| compound | space group | case | method | avg. NN distance rNN [Å] | z_max − z_min of the slab's atomic positions [Å] | shortest interatomic distance [Å] |
|---|---|---|---|---|---|---|
| In2SbBi(11-20) | R3m | 9.5 Å film | PBE | 2.891 | 8.002 | 2.863 |